Simulation summary

Formula & Symmetry & Functional & Result \\
\hline
quartz-type BAsO$_{4}$ & P3$_{1}$21, no. 152 & r²SCAN & 2p orbital population per O atom (occupied states) 4.9; oxygen 2p band centre (filled states only, valence band top at zero) -2.74 eV \\
hexagonal ThCuSi & P$\bar{6}$m2, no. 187 & r²SCAN & 6d orbital population per Th atom (occupied states) 2.9; centroid of the occupied Th 6d PDOS (E$_{F}$ = 0) -2.35 eV; 5f orbital population per Th atom (occupied states) 0.5; centroid of the occupied Th 5f PDOS (E$_{F}$ = 0) -1.84 eV; 3d orbital population per Cu atom (occupied states) 9.6; centroid of the occupied Cu 3d PDOS (E$_{F}$ = 0) -3.65 eV \\
tetragonal SrIrGeSi$_{2}$ & I4mm, no. 107 & r²SCAN & 5d orbital population per Ir atom (occupied states) 8.2; centroid of the occupied Ir 5d PDOS (E$_{F}$ = 0) -3.36 eV; 4s orbital population per Ge atom (occupied states) 1.5; centroid of the occupied Ge 4s PDOS (E$_{F}$ = 0) -8.55 eV; 4p orbital population per Ge atom (occupied states) 3.0; centroid of the occupied Ge 4p PDOS (E$_{F}$ = 0) -3.24 eV \\
rhombohedral EuPtH$_{6}$ & R$\bar{3}$m, no. 166 & r²SCAN & 5d orbital population per Eu atom (occupied states) 1.3; centroid of the occupied Eu 5d PDOS (E$_{F}$ = 0) -5.29 eV; 4f orbital population per Eu atom (occupied states) 6.9; centroid of the occupied Eu 4f PDOS (E$_{F}$ = 0) -0.22 eV; 5d orbital population per Pt atom (occupied states) 8.7; centroid of the occupied Pt 5d PDOS (E$_{F}$ = 0) -5.80 eV \\
tetragonal CeRh$_{2}$Sn$_{2}$ & P4/nmm, no. 129 & r²SCAN & 5s orbital population per Sn atom (occupied states) 1.3; centroid of the occupied Sn 5s PDOS (E$_{F}$ = 0) -7.92 eV; 5p orbital population per Sn atom (occupied states) 2.6; centroid of the occupied Sn 5p PDOS (E$_{F}$ = 0) -3.09 eV \\
triclinic C$_{16}$H$_{13}$ClN$_{2}$S & P$\bar{1}$, no. 2 & r2SCAN+rVV10 & 3p orbital population per S atom (occupied states) 3.8; sulfur 3p band centre (filled states only, valence band top at zero) -3.66 eV; 3p orbital population per Cl atom (occupied states) 5.1; chlorine 3p band centre (filled states only, valence band top at zero) -3.77 eV \\
monoclinic La$_{5}$Ag$_{2}$Au$_{5}$ & C2/m, no. 12 & r²SCAN & 5d orbital population per La atom (occupied states) 2.2; centroid of the occupied La 5d PDOS (E$_{F}$ = 0) -2.32 eV; 4f orbital population per La atom (occupied states) 0.2; centroid of the occupied La 4f PDOS (E$_{F}$ = 0) -2.24 eV; 4d orbital population per Ag atom (occupied states) 9.7; centroid of the occupied Ag 4d PDOS (E$_{F}$ = 0) -5.43 eV \\
monoclinic ordered PdGe$_{0.25}$Si$_{0.75}$ & Pm, no. 6 & r²SCAN & 3p orbital population per Si atom (occupied states) 2.7; centroid of the occupied Si 3p PDOS (E$_{F}$ = 0) -4.38 eV \\
monoclinic C$_{4}$H$_{10}$N$_{4}$Si & P2$_{1}$, no. 4 & r2SCAN+rVV10 & 3p orbital population per Si atom (occupied states) 1.7; silicon 3p band centre (filled states only, valence band top at zero) -3.74 eV; 2p orbital population per C atom (occupied states) 3.4; carbon 2p band centre (filled states only, valence band top at zero) -2.62 eV; 2p orbital population per N atom (occupied states) 3.4; nitrogen 2p band centre (filled states only, valence band top at zero) -3.26 eV \\
Sr2CoScO5 & P21 & r2SCAN+U & 3d orbital population per Co atom (occupied states) 6.9; cobalt 3d band centre (filled states only, valence band top at zero) -4.15 eV; 3d orbital population per Sc atom (occupied states) 1.2; scandium 3d band centre (filled states only, valence band top at zero) -1.87 eV; 2p orbital population per O atom (occupied states) 5.2; oxygen 2p band centre (filled states only, valence band top at zero) -1.64 eV \\
monoclinic Fr$_{5}$AmO$_{6}$ & C2/m, no. 12 & r²SCAN & 6d orbital population per Am atom (occupied states) 1.7; americium 6d band centre (filled states only, valence band top at zero) -3.39 eV; 5f orbital population per Am atom (occupied states) 5.7; americium 5f band centre (filled states only, valence band top at zero) -2.25 eV; 2p orbital population per O atom (occupied states) 4.8; oxygen 2p band centre (filled states only, valence band top at zero) -2.20 eV \\
triclinic C$_{9}$H$_{10}$HoN$_{3}$O$_{9}$ & P$\bar{1}$, no. 2 & r2SCAN+rVV10 & 5d orbital population per Ho atom (occupied states) 1.2; holmium 5d band centre (filled states only, valence band top at zero) -4.33 eV; 2p orbital population per C atom (occupied states) 2.5; carbon 2p band centre (filled states only, valence band top at zero) -5.04 eV; 2p orbital population per O atom (occupied states) 4.8; oxygen 2p band centre (filled states only, valence band top at zero) -3.55 eV \\
rhombohedral MgIrF$_{6}$ & R$\bar{3}$, no. 148 & r²SCAN & 5d orbital population per Ir atom (occupied states) 6.4; iridium 5d band centre (filled states only, valence band top at zero) -3.24 eV; 2p orbital population per F atom (occupied states) 5.6; fluorine 2p band centre (filled states only, valence band top at zero) -4.67 eV \\
K4ReN3 & C2/c & r²SCAN & 3p orbital population per K atom (occupied states) 6.0; potassium 3p band centre (filled states only, valence band top at zero) -13.90 eV; 5d orbital population per Re atom (occupied states) 4.7; rhenium 5d band centre (filled states only, valence band top at zero) -2.55 eV; 2p orbital population per N atom (occupied states) 4.3; nitrogen 2p band centre (filled states only, valence band top at zero) -1.68 eV \\
ScZrRhPd & F-43m & r²SCAN & 4d orbital population per Pd atom (occupied states) 9.2; centroid of the occupied Pd 4d PDOS (E$_{F}$ = 0) -3.96 eV \\
Ti6TaRh5 & Immm & r²SCAN & 3d orbital population per Ti atom (occupied states) 2.8; centroid of the occupied Ti 3d PDOS (E$_{F}$ = 0) -2.53 eV; 5d orbital population per Ta atom (occupied states) 4.4; centroid of the occupied Ta 5d PDOS (E$_{F}$ = 0) -1.85 eV; 4d orbital population per Rh atom (occupied states) 8.3; centroid of the occupied Rh 4d PDOS (E$_{F}$ = 0) -3.59 eV \\
Ca2LaCu2GaO7 & P1 & r2SCAN+U & 5d orbital population per La atom (occupied states) 1.2; lanthanum 5d band centre (filled states only, valence band top at zero) -3.44 eV; 4f orbital population per La atom (occupied states) 0.2; lanthanum 4f band centre (filled states only, valence band top at zero) -2.37 eV; 3d orbital population per Cu atom (occupied states) 9.2; copper 3d band centre (filled states only, valence band top at zero) -3.93 eV \\
triclinic NbV$_{6}$W$_{2}$ & P$\bar{1}$, no. 2 & r²SCAN & 4d orbital population per Nb atom (occupied states) 4.5; centroid of the occupied Nb 4d PDOS (E$_{F}$ = 0) -1.88 eV; 3d orbital population per V atom (occupied states) 3.9; centroid of the occupied V 3d PDOS (E$_{F}$ = 0) -1.47 eV; 5d orbital population per W atom (occupied states) 5.1; centroid of the occupied W 5d PDOS (E$_{F}$ = 0) -2.44 eV \\
lanthanum gold nitride (La3AuN) & Ima2, #46 & r2SCAN+rVV10 & 5d orbital population per La atom (occupied states) 2.0; centroid of the occupied La 5d PDOS (E$_{F}$ = 0) -1.86 eV; 4f orbital population per La atom (occupied states) 0.2; centroid of the occupied La 4f PDOS (E$_{F}$ = 0) -2.15 eV; 5d orbital population per Au atom (occupied states) 9.5; centroid of the occupied Au 5d PDOS (E$_{F}$ = 0) -4.73 eV \\
tetragonal YSbS & I4/mmm, no. 139 & r²SCAN & 4d orbital population per Y atom (occupied states) 1.8; 5s orbital population per Sb atom (occupied states) 1.6; centroid of the occupied Sb 5s PDOS (E$_{F}$ = 0) -9.60 eV; 5p orbital population per Sb atom (occupied states) 3.4; 3p orbital population per S atom (occupied states) 4.8; centroid of the occupied S 3p PDOS (E$_{F}$ = 0) -3.76 eV \\
tetragonal CaPt$_{5}$As & P4/mmm, no. 123 & r²SCAN & 5d orbital population per Pt atom (occupied states) 9.1; centroid of the occupied Pt 5d PDOS (E$_{F}$ = 0) -2.96 eV; 4s orbital population per As atom (occupied states) 1.6; centroid of the occupied As 4s PDOS (E$_{F}$ = 0) -12.62 eV; 4p orbital population per As atom (occupied states) 3.4; centroid of the occupied As 4p PDOS (E$_{F}$ = 0) -5.63 eV \\
triclinic C$_{32}$H$_{24}$N$_{2}$O$_{2}$ & P$\bar{1}$, no. 2 & r2SCAN+rVV10 & 2p orbital population per N atom (occupied states) 3.6; nitrogen 2p band centre (filled states only, valence band top at zero) -3.83 eV \\
monoclinic Cu$_{2}$HgSnTeSe$_{3}$ & Cm, no. 8 & r2SCAN+rVV10 & 3d orbital population per Cu atom (occupied states) 9.8; centroid of the occupied Cu 3d PDOS (E$_{F}$ = 0) -2.17 eV; 5d orbital population per Hg atom (occupied states) 10; centroid of the occupied Hg 5d PDOS (E$_{F}$ = 0) -7.36 eV; 5s orbital population per Sn atom (occupied states) 1.4; centroid of the occupied Sn 5s PDOS (E$_{F}$ = 0) -8.47 eV \\
tetragonal La$_{2}$NiPt$_{3}$P$_{4}$ & P$\bar{4}$m2, no. 115 & r²SCAN & 5d orbital population per La atom (occupied states) 2.3; centroid of the occupied La 5d PDOS (E$_{F}$ = 0) -3.36 eV; 4f orbital population per La atom (occupied states) 0.2; centroid of the occupied La 4f PDOS (E$_{F}$ = 0) -2.22 eV; 3d orbital population per Ni atom (occupied states) 8.9; centroid of the occupied Ni 3d PDOS (E$_{F}$ = 0) -1.67 eV \\
monoclinic LaNiIr & C2/m, no. 12 & r²SCAN & 5d orbital population per Ir atom (occupied states) 8.0; centroid of the occupied Ir 5d PDOS (E$_{F}$ = 0) -2.65 eV \\
Sr2MgPt4Ga3 & P-4m2 & r²SCAN & 5d orbital population per Pt atom (occupied states) 9.2; centroid of the occupied Pt 5d PDOS (E$_{F}$ = 0) -3.54 eV; 4s orbital population per Ga atom (occupied states) 1.4; centroid of the occupied Ga 4s PDOS (E$_{F}$ = 0) -6.73 eV; 4p orbital population per Ga atom (occupied states) 2.4; centroid of the occupied Ga 4p PDOS (E$_{F}$ = 0) -3.31 eV \\
hexagonal Zr$_{3}$Ti$_{3}$GeSi$_{2}$ & P$\bar{6}$2m, no. 189 & r²SCAN & 4p orbital population per Ge atom (occupied states) 3.2; centroid of the occupied Ge 4p PDOS (E$_{F}$ = 0) -2.89 eV; 3p orbital population per Si atom (occupied states) 3.1; centroid of the occupied Si 3p PDOS (E$_{F}$ = 0) -2.59 eV \\
tetragonal Fe$_{3}$Rh & P4/mmm, no. 123 & r²SCAN & 3d orbital population per Fe atom (occupied states) 6.6; centroid of the occupied Fe 3d PDOS (E$_{F}$ = 0) -2.88 eV; 4d orbital population per Rh atom (occupied states) 8.4; centroid of the occupied Rh 4d PDOS (E$_{F}$ = 0) -3.05 eV \\
tetragonal HfTe & P4/nmm, no. 129 & r2SCAN+rVV10 & 5d orbital population per Hf atom (occupied states) 3.2; centroid of the occupied Hf 5d PDOS (E$_{F}$ = 0) -3.10 eV; 5s orbital population per Te atom (occupied states) 1.7; centroid of the occupied Te 5s PDOS (E$_{F}$ = 0) -12.80 eV; 5p orbital population per Te atom (occupied states) 4.3; centroid of the occupied Te 5p PDOS (E$_{F}$ = 0) -4.52 eV \\
tetragonal La$_{4}$AsS$_{3}$ & I4/mmm, no. 139 & r2SCAN+rVV10 & 5d orbital population per La atom (occupied states) 2.0; 4f orbital population per La atom (occupied states) 0.2; centroid of the occupied La 4f PDOS (E$_{F}$ = 0) -2.43 eV; 4s orbital population per As atom (occupied states) 1.4; centroid of the occupied As 4s PDOS (E$_{F}$ = 0) -10.69 eV; 4p orbital population per As atom (occupied states) 3.7 \\
trigonal ordered LaNi$_{2}$In$_{0.5}$Al$_{0.5}$ & P$\bar{3}$m1, no. 164 & r²SCAN & 5d orbital population per La atom (occupied states) 2.2; centroid of the occupied La 5d PDOS (E$_{F}$ = 0) -2.41 eV; 4f orbital population per La atom (occupied states) 0.2; centroid of the occupied La 4f PDOS (E$_{F}$ = 0) -1.70 eV; 3d orbital population per Ni atom (occupied states) 8.9; centroid of the occupied Ni 3d PDOS (E$_{F}$ = 0) -1.82 eV \\
K2PtH2F8 & P21/c & r²SCAN & 2p orbital population per F atom (occupied states) 5.6; fluorine 2p band centre (filled states only, valence band top at zero) -3.59 eV \\